Relaxed structures from a DFT study of these cases:
- an N vacancy with added 2 H near the interface of pseudomorphic Al0.25Ga0.75N on GaN(0001)
- an N vacancy near the interface of pseudomorphic Al0.25Ga0.75N on GaN(0001)

They can include metastable forms and reference structures, such as a clean host or a free molecule. Learned potentials proposed many of the starting structures, and made any amorphous part.

A periodic cell (Al20Ga140H2N159, net moment 1 μB), relaxed in r2SCAN:
321
Lattice="12.7344 0 0 0 11.0283 0 0 0 25.7721" pbc="T T T"
N 3.18 1.835 0.667
N 6.362 1.838 0.712
N 9.544 1.836 0.666
N 12.73 1.837 0.712
N 1.586 4.591 0.711
N 4.774 4.592 0.711
N 7.951 4.593 0.712
N 11.139 4.591 0.712
N 6.363 7.35 0.665
N 12.729 7.348 0.668
N 3.18 7.35 0.711
N 9.544 7.35 0.712
N 1.59 10.105 0.713
N 4.771 10.105 0.712
N 7.954 10.105 0.711
N 11.135 10.104 0.712
Ga 1.593 0.919 1.334
Ga 4.766 0.919 1.335
Ga 7.958 0.918 1.335
Ga 11.132 0.919 1.333
Ga 3.18 3.668 1.333
Ga 6.362 3.674 1.348
Ga 9.544 3.668 1.334
Ga 12.729 3.673 1.345
Ga 1.583 6.433 1.334
Ga 4.777 6.433 1.336
Ga 7.947 6.433 1.337
Ga 11.142 6.433 1.335
Ga 3.18 9.186 1.347
Ga 6.363 9.18 1.337
Ga 9.544 9.186 1.346
Ga 12.729 9.18 1.333
N 1.59 0.913 3.287
N 4.771 0.913 3.288
N 7.954 0.913 3.287
N 11.134 0.913 3.286
N 3.18 3.67 3.286
N 6.362 3.67 3.297
N 9.543 3.67 3.286
N 12.729 3.671 3.294
N 1.586 6.429 3.286
N 4.774 6.428 3.289
N 7.95 6.428 3.29
N 11.137 6.429 3.287
N 3.181 9.182 3.295
N 6.362 9.181 3.29
N 9.543 9.183 3.294
N 12.729 9.18 3.285
Ga 3.182 1.833 3.923
Ga 6.363 1.832 3.925
Ga 9.543 1.833 3.922
Ga 12.729 1.83 3.918
Ga 1.589 4.59 3.92
Ga 4.771 4.59 3.927
Ga 7.953 4.59 3.926
Ga 11.135 4.59 3.921
Ga 3.179 7.343 3.925
Ga 6.362 7.346 3.933
Ga 9.544 7.345 3.925
Ga 12.729 7.344 3.925
Ga 1.587 10.1 3.918
Ga 4.772 10.103 3.924
Ga 7.952 10.104 3.925
Ga 11.137 10.101 3.917
N 3.185 1.833 5.873
N 6.363 1.832 5.878
N 9.54 1.832 5.871
N 12.729 1.825 5.87
N 1.588 4.587 5.872
N 4.771 4.588 5.88
N 7.95 4.589 5.88
N 11.133 4.588 5.873
N 3.18 7.338 5.878
N 6.361 7.344 5.885
N 9.542 7.342 5.878
N 12.73 7.339 5.875
N 1.589 10.092 5.869
N 4.773 10.1 5.877
N 7.952 10.102 5.879
N 11.135 10.094 5.867
Ga 1.595 0.904 6.491
Ga 4.774 0.909 6.511
Ga 7.952 0.911 6.514
Ga 11.129 0.904 6.492
Ga 3.178 3.671 6.51
Ga 6.361 3.668 6.52
Ga 9.542 3.669 6.509
Ga 12.728 3.668 6.498
Ga 1.587 6.422 6.515
Ga 4.77 6.423 6.521
Ga 7.952 6.424 6.52
Ga 11.136 6.425 6.512
Ga 3.183 9.176 6.509
Ga 6.362 9.182 6.52
Ga 9.542 9.18 6.512
Ga 12.727 9.178 6.502
N 1.608 0.894 8.435
N 11.119 0.896 8.436
N 12.725 3.661 8.447
N 4.779 0.906 8.463
N 7.95 0.909 8.468
N 3.175 3.673 8.463
N 6.359 3.667 8.478
N 9.54 3.668 8.46
N 1.585 6.418 8.469
N 4.771 6.421 8.475
N 7.951 6.423 8.473
N 11.135 6.426 8.463
N 3.189 9.168 8.462
N 6.363 9.181 8.474
N 9.54 9.178 8.467
N 12.725 9.174 8.453
Ga 12.73 1.803 9.028
Ga 3.189 1.833 9.078
Ga 6.364 1.828 9.111
Ga 9.543 1.832 9.088
Ga 1.574 4.577 9.104
Ga 4.765 4.585 9.115
Ga 7.954 4.587 9.112
Ga 11.136 4.584 9.089
Ga 3.176 7.333 9.112
Ga 6.361 7.343 9.111
Ga 9.543 7.341 9.107
Ga 12.729 7.339 9.102
Ga 1.59 10.082 9.072
Ga 4.771 10.1 9.108
Ga 7.953 10.103 9.11
Ga 11.136 10.093 9.089
N 0.003 1.743 10.943
N 3.201 1.841 11.025
N 9.544 1.839 11.043
N 11.129 4.596 11.034
N 1.597 10.053 11.019
N 11.135 10.08 11.046
N 6.367 1.831 11.068
N 1.56 4.575 11.062
N 4.758 4.585 11.073
N 7.956 4.591 11.071
N 3.174 7.324 11.07
N 6.359 7.348 11.065
N 9.539 7.346 11.062
N 12.731 7.34 11.055
N 4.771 10.105 11.066
N 7.953 10.111 11.068
Ga 1.634 0.862 11.584
Ga 11.125 0.892 11.632
Ga 4.772 0.919 11.704
Ga 7.962 0.923 11.706
Ga 12.691 3.629 11.698
Ga 3.152 3.671 11.706
Ga 6.359 3.673 11.697
Ga 9.557 3.677 11.704
Ga 1.574 6.407 11.71
Ga 4.771 6.423 11.709
Ga 7.951 6.431 11.706
Ga 11.137 6.432 11.692
Ga 3.184 9.166 11.691
Ga 6.364 9.188 11.706
Ga 9.543 9.183 11.696
Ga 12.732 9.175 11.693
N 1.669 0.9 13.542
N 11.165 0.994 13.631
Ga 0.091 2.089 13.577
N 6.368 3.692 13.647
N 11.153 6.52 13.649
N 3.181 9.19 13.641
N 9.562 9.235 13.646
N 4.743 0.958 13.668
N 8.013 0.966 13.669
N 3.138 3.663 13.672
N 9.593 3.674 13.67
N 1.549 6.447 13.676
N 4.803 6.457 13.671
N 7.926 6.469 13.668
N 0.002 9.17 13.659
N 6.369 9.17 13.669
Ga 11.235 4.658 14.248
Al 3.151 1.846 14.257
Ga 6.373 1.852 14.28
Al 9.592 1.869 14.268
Ga 4.761 4.601 14.283
Ga 7.976 4.611 14.282
Ga 3.18 7.357 14.287
Al 6.363 7.364 14.271
Ga 9.54 7.39 14.281
Al 12.728 7.37 14.272
Ga 1.586 10.132 14.262
Ga 4.77 10.123 14.278
Ga 7.963 10.135 14.283
Ga 11.171 10.161 14.28
Ga 1.55 4.609 14.394
H 0.773 3.017 14.75
H 12.688 1.762 15.566
N 3.162 1.845 16.166
N 9.555 1.84 16.171
N 6.363 1.884 16.239
N 4.805 4.582 16.243
N 7.935 4.582 16.24
N 11.19 4.578 16.244
N 0 7.371 16.172
N 3.187 7.404 16.245
N 6.365 7.359 16.167
N 9.549 7.393 16.241
N 1.621 10.105 16.235
N 4.742 10.105 16.238
N 7.987 10.102 16.243
N 11.104 10.101 16.244
N 1.581 4.629 16.347
N 12.699 1.83 16.573
Ga 4.765 0.935 16.841
Ga 7.955 0.934 16.845
Al 6.37 3.686 16.84
Ga 9.56 3.676 16.845
Ga 4.78 6.443 16.849
Ga 7.952 6.442 16.845
Ga 11.15 6.447 16.847
Al 3.185 9.202 16.84
Ga 6.363 9.192 16.844
Al 9.544 9.191 16.841
Ga 1.641 0.894 16.925
Ga 11.056 0.881 16.95
Al 0.008 3.72 16.912
Ga 3.193 3.675 16.874
Ga 1.59 6.484 16.886
Ga 12.73 9.2 16.853
N 6.366 3.683 18.733
N 3.18 9.199 18.735
N 9.546 9.194 18.736
N 4.738 0.947 18.803
N 7.986 0.946 18.806
N 3.187 3.639 18.828
N 9.55 3.641 18.809
N 12.732 3.692 18.791
N 1.558 6.475 18.837
N 4.806 6.458 18.806
N 7.922 6.457 18.803
N 11.173 6.46 18.808
N 6.363 9.159 18.803
N 12.729 9.163 18.813
N 1.636 0.934 18.863
N 11.081 0.929 18.881
Al 3.191 1.844 19.439
Al 9.531 1.848 19.439
Ga 12.728 1.846 19.436
Ga 6.362 1.852 19.41
Ga 1.592 4.607 19.431
Ga 4.784 4.599 19.418
Ga 7.951 4.597 19.41
Ga 11.138 4.603 19.431
Ga 3.188 7.372 19.422
Al 6.365 7.359 19.407
Ga 9.545 7.363 19.411
Al 12.728 7.363 19.423
Ga 1.597 10.1 19.437
Ga 4.767 10.114 19.41
Ga 7.96 10.112 19.41
Ga 11.127 10.095 19.443
N 3.185 1.843 21.32
N 9.539 1.846 21.32
N 6.364 7.357 21.296
N 12.727 7.357 21.309
N 6.362 1.88 21.369
N 12.73 1.877 21.389
N 1.559 4.582 21.385
N 4.808 4.582 21.373
N 7.921 4.58 21.368
N 11.167 4.582 21.384
N 3.184 7.396 21.377
N 9.545 7.393 21.369
N 1.621 10.088 21.387
N 4.739 10.095 21.368
N 7.988 10.094 21.369
N 11.104 10.086 21.391
Ga 1.596 0.924 21.984
Ga 4.769 0.925 21.981
Ga 7.956 0.925 21.981
Ga 11.127 0.925 21.982
Ga 3.184 3.675 21.984
Al 6.364 3.679 21.976
Ga 9.542 3.676 21.985
Al 12.73 3.681 21.981
Ga 1.583 6.444 21.98
Ga 4.781 6.441 21.977
Ga 7.947 6.44 21.973
Ga 11.142 6.442 21.982
Al 3.184 9.193 21.983
Ga 6.363 9.186 21.972
Al 9.542 9.19 21.982
Ga 12.73 9.182 21.99
N 1.623 0.939 23.936
N 4.738 0.938 23.934
N 7.987 0.938 23.933
N 11.101 0.939 23.936
N 3.181 3.637 23.936
N 9.544 3.638 23.937
N 6.363 3.676 23.866
N 12.73 3.678 23.872
N 1.553 6.456 23.933
N 4.807 6.454 23.93
N 7.919 6.453 23.928
N 11.172 6.455 23.934
N 6.362 9.149 23.927
N 3.182 9.191 23.872
N 9.543 9.189 23.871
N 12.73 9.15 23.94
Al 3.181 1.838 24.543
Ga 6.363 1.843 24.535
Al 9.544 1.838 24.543
Ga 12.729 1.843 24.534
Ga 1.584 4.594 24.534
Ga 4.777 4.594 24.534
Ga 7.949 4.594 24.535
Ga 11.141 4.594 24.535
Ga 3.181 7.356 24.534
Al 6.363 7.352 24.541
Ga 9.544 7.356 24.535
Al 12.73 7.351 24.545
Ga 1.593 10.107 24.537
Ga 4.769 10.107 24.535
Ga 7.956 10.106 24.534
Ga 11.132 10.106 24.535

A periodic cell (Al20Ga140H2N159, net moment 1 μB), relaxed in r2SCAN:
321
Lattice="12.7344 0 0 0 11.0283 0 0 0 25.7721" pbc="T T T"
N 3.18 1.836 0.666
N 6.361 1.838 0.712
N 9.545 1.836 0.666
N 12.731 1.838 0.711
N 1.586 4.592 0.711
N 4.771 4.594 0.712
N 7.951 4.593 0.712
N 11.139 4.593 0.711
N 3.18 7.354 0.711
N 6.36 7.352 0.667
N 9.545 7.353 0.712
N 12.73 7.351 0.666
N 1.59 10.107 0.712
N 4.769 10.107 0.71
N 7.954 10.106 0.711
N 11.136 10.106 0.712
Ga 1.593 0.92 1.335
Ga 4.764 0.92 1.337
Ga 7.957 0.92 1.334
Ga 11.132 0.921 1.332
Ga 3.179 3.668 1.335
Ga 6.36 3.674 1.346
Ga 9.544 3.669 1.333
Ga 12.729 3.675 1.345
Ga 1.583 6.435 1.333
Ga 4.774 6.435 1.336
Ga 7.947 6.436 1.333
Ga 11.142 6.436 1.333
Ga 3.179 9.189 1.348
Ga 6.36 9.183 1.336
Ga 9.544 9.19 1.345
Ga 12.73 9.183 1.334
N 1.588 0.92 3.288
N 4.765 0.918 3.29
N 7.95 0.919 3.287
N 11.133 0.92 3.284
N 3.176 3.672 3.288
N 6.356 3.675 3.295
N 9.54 3.674 3.286
N 12.726 3.676 3.293
N 1.584 6.434 3.286
N 4.768 6.433 3.289
N 7.946 6.435 3.286
N 11.136 6.436 3.286
N 3.177 9.19 3.297
N 6.357 9.188 3.289
N 9.541 9.193 3.293
N 12.728 9.19 3.286
Ga 3.177 1.838 3.93
Ga 6.358 1.837 3.926
Ga 9.542 1.836 3.921
Ga 12.727 1.836 3.92
Ga 1.586 4.595 3.92
Ga 4.765 4.595 3.926
Ga 7.947 4.596 3.918
Ga 11.132 4.596 3.918
Ga 3.176 7.351 3.926
Ga 6.356 7.353 3.928
Ga 9.54 7.354 3.918
Ga 12.729 7.354 3.922
Ga 1.585 10.11 3.924
Ga 4.768 10.11 3.929
Ga 7.948 10.11 3.924
Ga 11.136 10.11 3.919
N 3.176 1.839 5.882
N 6.355 1.839 5.879
N 9.539 1.833 5.871
N 12.726 1.836 5.872
N 1.584 4.595 5.872
N 4.761 4.597 5.88
N 7.94 4.597 5.869
N 11.128 4.598 5.87
N 3.175 7.352 5.879
N 6.352 7.355 5.88
N 9.534 7.359 5.869
N 12.73 7.356 5.872
N 1.586 10.111 5.877
N 4.765 10.11 5.883
N 7.944 10.112 5.876
N 11.134 10.11 5.87
Ga 1.584 0.919 6.513
Ga 4.766 0.919 6.52
Ga 7.946 0.92 6.513
Ga 11.133 0.919 6.506
Ga 3.171 3.677 6.518
Ga 6.351 3.676 6.515
Ga 9.53 3.674 6.492
Ga 12.724 3.676 6.498
Ga 1.584 6.431 6.51
Ga 4.763 6.433 6.52
Ga 7.944 6.434 6.504
Ga 11.131 6.444 6.491
Ga 3.174 9.189 6.519
Ga 6.356 9.192 6.519
Ga 9.54 9.198 6.506
Ga 12.726 9.196 6.507
N 9.517 3.669 8.437
N 12.716 3.678 8.447
N 11.128 6.46 8.436
N 1.586 0.92 8.465
N 4.766 0.918 8.474
N 7.943 0.921 8.466
N 11.132 0.92 8.457
N 3.166 3.676 8.472
N 6.345 3.676 8.47
N 1.583 6.426 8.462
N 4.761 6.431 8.475
N 7.939 6.435 8.455
N 3.174 9.186 8.476
N 6.356 9.191 8.473
N 9.538 9.208 8.459
N 12.726 9.201 8.459
Ga 11.11 4.61 9.029
Ga 3.175 1.839 9.108
Ga 6.356 1.839 9.111
Ga 9.541 1.836 9.087
Ga 12.724 1.84 9.089
Ga 1.567 4.589 9.105
Ga 4.755 4.594 9.115
Ga 7.939 4.599 9.089
Ga 3.169 7.346 9.113
Ga 6.352 7.353 9.106
Ga 9.526 7.367 9.072
Ga 12.733 7.36 9.076
Ga 1.583 10.112 9.105
Ga 4.765 10.109 9.113
Ga 7.946 10.116 9.108
Ga 11.136 10.115 9.104
N 11.061 4.645 10.945
N 0 1.828 11.035
N 9.549 1.833 11.042
N 7.925 4.604 11.047
N 0.01 7.364 11.023
N 9.504 7.389 11.019
N 3.183 1.838 11.061
N 6.362 1.838 11.069
N 1.56 4.574 11.063
N 4.75 4.591 11.073
N 3.165 7.335 11.071
N 6.35 7.353 11.06
N 1.588 10.106 11.06
N 4.768 10.107 11.07
N 7.944 10.123 11.065
N 11.143 10.115 11.064
Ga 9.515 3.675 11.63
Ga 11.113 6.5 11.582
Ga 1.594 0.915 11.693
Ga 4.77 0.918 11.708
Ga 7.96 0.928 11.706
Ga 11.15 0.929 11.702
Ga 3.155 3.671 11.713
Ga 6.349 3.677 11.698
Ga 12.673 3.662 11.702
Ga 1.569 6.406 11.705
Ga 4.764 6.429 11.708
Ga 7.945 6.44 11.692
Ga 0 9.187 11.701
Ga 3.175 9.178 11.694
Ga 6.361 9.19 11.705
Ga 9.541 9.209 11.69
N 11.156 6.51 13.54
N 1.676 0.883 13.65
N 6.402 3.679 13.648
N 9.621 3.66 13.629
Ga 11.394 4.552 13.58
N 3.193 9.156 13.644
N 9.563 9.204 13.64
N 4.767 0.93 13.671
N 8.026 0.953 13.668
N 11.168 0.964 13.669
N 3.19 3.631 13.677
N 1.55 6.388 13.672
N 4.813 6.441 13.67
N 7.936 6.452 13.658
N 0.012 9.132 13.665
N 6.38 9.153 13.667
Ga 0.107 1.891 14.247
Al 3.201 1.824 14.274
Ga 6.391 1.838 14.284
Al 9.6 1.862 14.267
Ga 4.795 4.588 14.287
Ga 8.015 4.6 14.28
Ga 3.179 7.318 14.283
Al 6.374 7.348 14.269
Ga 9.565 7.347 14.259
Al 12.719 7.314 14.256
Ga 1.603 10.076 14.282
Ga 4.78 10.096 14.28
Ga 7.973 10.118 14.278
Ga 11.167 10.118 14.277
Ga 1.581 4.536 14.388
H 12.534 4.668 14.751
H 11.064 4.599 15.571
N 3.197 1.83 16.172
N 9.557 1.844 16.17
N 0.009 1.89 16.242
N 6.377 1.869 16.244
N 4.82 4.572 16.245
N 7.935 4.572 16.243
N 6.374 7.344 16.166
N 12.725 7.333 16.166
N 3.184 7.38 16.243
N 9.559 7.386 16.231
N 1.627 10.084 16.242
N 4.75 10.082 16.239
N 7.994 10.088 16.237
N 11.12 10.095 16.238
N 1.611 4.568 16.343
N 11.117 4.573 16.578
Ga 1.607 0.918 16.845
Ga 4.78 0.911 16.847
Ga 7.971 0.913 16.845
Ga 11.148 0.928 16.843
Al 6.372 3.672 16.843
Ga 4.786 6.431 16.849
Ga 7.961 6.434 16.848
Ga 0.004 9.178 16.842
Al 3.189 9.183 16.841
Ga 6.373 9.176 16.843
Al 9.555 9.193 16.834
Ga 9.476 3.624 16.949
Al 0.04 3.662 16.914
Ga 3.223 3.65 16.884
Ga 1.591 6.44 16.872
Ga 11.142 6.493 16.926
N 6.372 3.673 18.738
N 3.188 9.185 18.734
N 9.553 9.186 18.731
N 1.629 0.933 18.806
N 4.748 0.931 18.805
N 7.996 0.931 18.806
N 11.112 0.937 18.808
N 3.2 3.627 18.834
N 0.011 3.666 18.792
N 4.811 6.447 18.807
N 7.93 6.447 18.809
N 1.559 6.454 18.827
N 0.003 9.147 18.804
N 6.37 9.146 18.801
N 9.528 3.62 18.881
N 11.176 6.468 18.863
Ga 0.005 1.83 19.431
Al 3.191 1.827 19.419
Ga 6.371 1.84 19.412
Al 9.55 1.818 19.439
Ga 1.601 4.59 19.431
Ga 4.79 4.588 19.423
Ga 7.94 4.593 19.442
Ga 11.146 4.588 19.435
Al 6.369 7.348 19.409
Al 0.007 7.358 19.438
Ga 3.189 7.357 19.417
Ga 9.543 7.365 19.434
Ga 1.602 10.101 19.409
Ga 4.774 10.1 19.409
Ga 7.966 10.1 19.409
Ga 11.139 10.102 19.409
N 3.185 1.831 21.306
N 9.551 1.825 21.32
N 6.367 7.349 21.298
N 0.004 7.352 21.32
N 0.001 1.867 21.383
N 6.368 1.873 21.37
N 1.564 4.574 21.384
N 4.811 4.574 21.377
N 7.92 4.576 21.39
N 11.174 4.573 21.388
N 3.187 7.387 21.373
N 9.545 7.39 21.385
N 1.626 10.086 21.368
N 4.744 10.086 21.367
N 7.991 10.086 21.367
N 11.11 10.084 21.369
Ga 1.601 0.916 21.98
Ga 4.771 0.917 21.975
Ga 7.961 0.915 21.981
Ga 11.138 0.913 21.985
Al 0.002 3.672 21.981
Ga 3.187 3.663 21.979
Al 6.365 3.671 21.985
Ga 9.548 3.663 21.981
Ga 1.59 6.435 21.983
Ga 4.783 6.435 21.977
Ga 7.948 6.437 21.986
Ga 11.148 6.436 21.982
Ga 0.001 9.183 21.98
Al 3.185 9.187 21.975
Ga 6.367 9.178 21.973
Al 9.549 9.19 21.98
N 1.626 0.935 23.933
N 4.739 0.935 23.929
N 7.989 0.935 23.933
N 11.106 0.935 23.936
N 3.183 3.632 23.933
N 9.547 3.632 23.935
N 6.363 3.671 23.873
N 12.733 3.673 23.871
N 1.556 6.451 23.936
N 4.808 6.451 23.931
N 7.92 6.452 23.937
N 11.174 6.452 23.935
N 6.364 9.147 23.928
N 12.732 9.15 23.933
N 3.182 9.188 23.866
N 9.548 9.19 23.869
Ga -0.001 1.839 24.534
Al 3.183 1.835 24.542
Ga 6.363 1.838 24.535
Al 9.547 1.834 24.542
Ga 1.587 4.59 24.533
Ga 4.776 4.591 24.535
Ga 7.951 4.59 24.535
Ga 11.144 4.59 24.533
Ga 3.182 7.355 24.534
Al 6.363 7.351 24.544
Ga 9.548 7.356 24.534
Al 12.732 7.351 24.542
Ga 1.595 10.104 24.535
Ga 4.769 10.104 24.532
Ga 7.958 10.104 24.534
Ga 11.136 10.104 24.536

A periodic cell (Al20Ga140H2N159, charge +2, net moment 1 μB), relaxed in r2SCAN:
321
Lattice="12.7344 0 0 0 11.0283 0 0 0 25.7721" pbc="T T T"
N 0 1.842 0.722
N 3.182 1.84 0.676
N 6.367 1.841 0.716
N 9.551 1.839 0.674
N 1.589 4.595 0.723
N 4.775 4.595 0.72
N 7.957 4.595 0.718
N 11.145 4.594 0.722
N 0 7.352 0.676
N 3.182 7.354 0.72
N 6.366 7.353 0.671
N 9.552 7.354 0.718
N 1.593 10.11 0.719
N 4.773 10.109 0.716
N 7.96 10.109 0.715
N 11.141 10.11 0.718
Ga 1.596 0.923 1.337
Ga 4.771 0.922 1.333
Ga 7.962 0.922 1.331
Ga 11.137 0.923 1.335
Ga 3.182 3.672 1.338
Ga 6.366 3.676 1.344
Ga 9.55 3.671 1.335
Ga 1.587 6.436 1.339
Ga 4.781 6.437 1.333
Ga 7.953 6.437 1.332
Ga 11.146 6.437 1.336
Ga -0.001 9.186 1.332
Ga 3.184 9.191 1.345
Ga 6.367 9.185 1.333
Ga 9.549 9.191 1.343
Ga -0.001 3.677 1.352
N 1.59 0.92 3.302
N 4.771 0.919 3.294
N 7.956 0.919 3.291
N 11.139 0.92 3.3
N 3.178 3.676 3.306
N 6.363 3.675 3.3
N 9.548 3.675 3.299
N 12.732 3.676 3.318
N 1.588 6.431 3.306
N 4.776 6.435 3.295
N 7.953 6.435 3.292
N 11.141 6.433 3.301
N 3.182 9.19 3.302
N 6.364 9.188 3.293
N 9.547 9.19 3.299
N 12.732 9.188 3.293
Ga 3.185 1.835 3.92
Ga 6.365 1.836 3.919
Ga 9.543 1.835 3.918
Ga 12.731 1.834 3.924
Ga 1.589 4.595 3.93
Ga 4.776 4.598 3.918
Ga 7.953 4.598 3.916
Ga 11.136 4.596 3.924
Ga 3.186 7.353 3.919
Ga 6.365 7.354 3.924
Ga 9.543 7.353 3.916
Ga 12.73 7.355 3.92
Ga 1.589 10.106 3.918
Ga 4.776 10.109 3.92
Ga 7.954 10.109 3.919
Ga 11.139 10.105 3.917
N 3.184 1.834 5.886
N 6.362 1.837 5.882
N 9.54 1.834 5.879
N 12.728 1.833 5.905
N 1.584 4.592 5.924
N 4.773 4.597 5.885
N 7.949 4.597 5.878
N 11.135 4.594 5.904
N 3.184 7.353 5.886
N 6.363 7.352 5.884
N 9.542 7.352 5.879
N 12.73 7.356 5.886
N 1.589 10.104 5.881
N 4.774 10.108 5.883
N 7.953 10.108 5.881
N 11.137 10.102 5.88
Ga 1.599 0.907 6.497
Ga 4.779 0.913 6.51
Ga 7.948 0.913 6.509
Ga 11.121 0.906 6.494
Ga 3.2 3.665 6.49
Ga 6.364 3.672 6.507
Ga 9.527 3.668 6.493
Ga 12.715 3.666 6.498
Ga 4.777 6.435 6.51
Ga 7.952 6.433 6.509
Ga 11.132 6.448 6.495
Ga 1.59 6.456 6.49
Ga 3.185 9.193 6.51
Ga 6.364 9.189 6.511
Ga 9.54 9.188 6.507
Ga 12.729 9.196 6.509
N 1.604 0.902 8.462
N 4.772 0.918 8.472
N 7.948 0.916 8.471
N 11.116 0.9 8.457
N 3.192 3.667 8.484
N 6.356 3.671 8.471
N 9.52 3.665 8.456
N 4.774 6.432 8.472
N 7.953 6.43 8.471
N 1.589 6.45 8.485
N 11.133 6.455 8.46
N 3.184 9.19 8.475
N 6.363 9.189 8.471
N 9.538 9.187 8.472
N 12.731 9.193 8.474
N 12.714 3.666 8.573
Ga 1.616 4.612 8.903
Ga 12.725 1.742 9.036
Ga 11.054 4.638 9.035
Ga 3.188 1.819 9.106
Ga 6.362 1.835 9.107
Ga 9.532 1.829 9.097
Ga 4.788 4.606 9.106
Ga 7.937 4.598 9.101
Ga 3.204 7.363 9.107
Ga 6.367 7.356 9.105
Ga 9.531 7.359 9.107
Ga 12.719 7.365 9.104
Ga 1.595 10.094 9.11
Ga 4.78 10.11 9.105
Ga 7.949 10.109 9.106
Ga 11.127 10.092 9.101
N 12.717 1.769 11.036
N 11.077 4.617 11.034
N 3.183 1.831 11.061
N 6.363 1.839 11.066
N 9.542 1.836 11.055
Ga 12.631 3.616 11.13
N 4.781 4.609 11.062
N 7.952 4.6 11.058
N 9.553 7.341 11.068
N 3.2 7.364 11.062
N 6.37 7.353 11.061
N 12.727 7.361 11.06
N 1.588 10.115 11.073
N 4.784 10.113 11.063
N 7.956 10.108 11.065
N 11.133 10.099 11.06
N 1.563 4.584 11.286
Ga 1.603 0.916 11.715
Ga 4.786 0.909 11.715
Ga 7.947 0.911 11.708
Ga 11.098 0.888 11.707
Ga 3.287 3.626 11.736
Ga 6.375 3.675 11.7
Ga 9.506 3.658 11.706
Ga 4.789 6.444 11.721
Ga 7.955 6.434 11.709
Ga 11.144 6.448 11.713
Ga 1.602 6.56 11.735
Ga 3.197 9.213 11.702
Ga 6.369 9.187 11.711
Ga 9.539 9.181 11.697
Ga 12.724 9.206 11.713
H 1.316 4.454 12.339
N 6.38 3.677 13.641
N 3.192 9.233 13.643
N 9.549 9.166 13.641
N 4.738 0.947 13.668
N 7.979 0.928 13.664
N 11.073 0.898 13.658
N 1.592 0.987 13.668
N 3.257 3.647 13.68
N 9.52 3.626 13.658
N 7.937 6.447 13.667
N 11.207 6.405 13.666
N 1.61 6.537 13.677
N 4.823 6.468 13.673
N 6.369 9.159 13.668
N 12.73 9.157 13.669
H 12.238 3.368 13.8
Ga 12.669 1.738 14.332
Ga 6.364 1.841 14.297
Al 9.526 1.822 14.283
Al 3.189 1.854 14.297
Ga 4.822 4.617 14.314
Ga 7.942 4.6 14.302
Ga 11.041 4.592 14.33
Ga 1.695 4.671 14.322
Ga 9.551 7.34 14.299
Al 0.019 7.357 14.296
Ga 3.229 7.406 14.313
Al 6.383 7.364 14.284
Ga 1.59 10.115 14.299
Ga 4.79 10.128 14.301
Ga 7.959 10.102 14.296
Ga 11.126 10.075 14.302
N 3.188 1.845 16.177
N 9.553 1.839 16.167
N -0.001 1.881 16.242
N 6.372 1.88 16.245
N 1.581 4.592 16.249
N 7.939 4.58 16.247
N 11.185 4.574 16.239
N 0.009 7.358 16.176
N 6.38 7.357 16.172
N 9.564 7.384 16.242
N 1.627 10.102 16.242
N 4.753 10.1 16.248
N 7.998 10.092 16.244
N 11.115 10.093 16.247
N 4.822 4.589 16.256
N 3.2 7.404 16.255
Ga 1.611 0.928 16.868
Ga 4.778 0.928 16.866
Ga 7.964 0.921 16.862
Ga 11.125 0.92 16.872
Al 0.016 3.684 16.854
Ga 3.207 3.672 16.872
Al 6.378 3.679 16.864
Ga 9.548 3.66 16.872
Ga 4.797 6.448 16.871
Ga 7.96 6.44 16.865
Ga 11.161 6.447 16.867
Ga 1.6 6.46 16.872
Ga 0.005 9.191 16.866
Al 3.194 9.205 16.862
Ga 6.374 9.187 16.863
Al 9.554 9.19 16.858
N 0.009 3.681 18.733
N 6.375 3.68 18.745
N 3.187 9.199 18.744
N 9.556 9.191 18.741
N 1.628 0.945 18.81
N 4.747 0.944 18.812
N 7.997 0.941 18.809
N 11.114 0.942 18.811
N 3.191 3.643 18.814
N 9.559 3.641 18.811
N 1.567 6.459 18.813
N 4.816 6.458 18.816
N 7.933 6.455 18.811
N 11.184 6.453 18.809
N 0.005 9.157 18.811
N 6.372 9.156 18.811
Al 3.19 1.843 19.424
Ga 6.373 1.848 19.426
Al 9.554 1.84 19.424
Ga 0.005 1.851 19.426
Ga 1.594 4.597 19.425
Ga 4.79 4.598 19.428
Ga 7.959 4.596 19.427
Ga 11.157 4.594 19.426
Al 0.006 7.357 19.424
Ga 3.192 7.367 19.427
Al 6.375 7.357 19.424
Ga 9.557 7.361 19.425
Ga 1.602 10.111 19.427
Ga 4.776 10.111 19.425
Ga 7.97 10.108 19.424
Ga 11.141 10.107 19.426
N 3.186 1.841 21.306
N 9.555 1.841 21.306
N 0.004 7.355 21.306
N 6.372 7.355 21.307
N 0.003 1.88 21.374
N 6.371 1.879 21.376
N 1.562 4.579 21.375
N 4.812 4.58 21.377
N 7.931 4.579 21.376
N 11.181 4.578 21.374
N 3.188 7.394 21.377
N 9.556 7.392 21.375
N 1.627 10.095 21.377
N 4.746 10.094 21.376
N 7.996 10.093 21.374
N 11.114 10.093 21.375
Ga 1.602 0.927 21.984
Ga 4.772 0.926 21.983
Ga 7.969 0.925 21.983
Ga 11.139 0.926 21.983
Al 0.004 3.679 21.985
Ga 3.187 3.672 21.984
Al 6.371 3.679 21.984
Ga 9.555 3.671 21.984
Ga 1.589 6.44 21.984
Ga 4.786 6.441 21.983
Ga 7.957 6.44 21.983
Ga 11.154 6.439 21.984
Ga 0.003 9.185 21.984
Al 3.187 9.194 21.984
Ga 6.371 9.186 21.982
Al 9.554 9.193 21.983
N 1.627 0.942 23.938
N 4.741 0.942 23.936
N 7.996 0.941 23.936
N 11.11 0.941 23.937
N 3.184 3.638 23.938
N 9.554 3.638 23.937
N 0.002 3.678 23.875
N 6.369 3.679 23.873
N 1.559 6.454 23.938
N 4.811 6.455 23.937
N 7.926 6.455 23.936
N 11.18 6.454 23.937
N 0.002 9.151 23.938
N 3.185 9.192 23.874
N 6.369 9.152 23.935
N 9.553 9.192 23.872
Ga 0.001 1.845 24.539
Al 3.185 1.841 24.547
Ga 6.369 1.844 24.535
Al 9.553 1.84 24.546
Ga 1.589 4.595 24.539
Ga 4.78 4.595 24.537
Ga 7.957 4.595 24.536
Ga 11.149 4.594 24.539
Al 0.002 7.353 24.547
Ga 3.185 7.358 24.537
Al 6.369 7.354 24.544
Ga 9.553 7.358 24.536
Ga 1.597 10.11 24.537
Ga 4.773 10.109 24.535
Ga 7.964 10.109 24.534
Ga 11.14 10.109 24.536
